Calculated properties

At the hybrid DFT (HSE06) level, CeCd₂O₂F₄ (space group P3̄m1) shows a calculated direct band gap of 4.00 eV.